Au₃Li (I4/mmm), +0.75% biaxial strain parallel to (001) by PET-MAD-S 1.6 (machine-learned potential) -> ΔE vs. the undeformed cell 0.552 meV/atom, mean biaxial stress (tension positive) 0.672 GPa